First-principles data

TiV<sub>5</sub>Pt<sub>2</sub> intermetallic in P-4m2, tetragonal by PBEsol+DMFT => largest paramagnetic-state d-shell local moment at long times 0.343 Bohr magnetons, largest instantaneous d-shell magnetic moment 1.938 Bohr magnetons, QP mass enhancement 1.328
CsTiO6I in P312 by SevenNet-l3i5 (machine-learned potential) => volume per atom 18.0 Å^3/atom
La3Y3ScSe8 in R-3m, neutral La vacancy, 30-atom cell by GGA-PBEsol => density of states within about 0.4 eV of the Fermi energy 0.420 states/eV per atom
ZnSnSbBi in R3m by MACE-MPA-0 (machine-learned potential) => volume per atom 33.7 Å^3/atom
Sr2Au3Ga4Bi in P-4m2, neutral Ga vacancy (site 1 of 3), 30-atom cell, from the pure elements by MACE-MPA-0 (machine-learned potential) => defect formation energy 1.04 eV
Pb<sub>2</sub>SnSe<sub>2</sub>Te in P3m1, trigonal, Sn-site Bi, 1 in 4 by r²SCAN => substitution energy E<sub>sub</sub> 0.71 eV
MgAl2SeS3 in Cm by GGA-PBEsol => bulk modulus K 43 GPa
V5As3 in C2/c by DFT-LDA => density of states within about 0.4 eV of the Fermi energy 0.782 states/eV per atom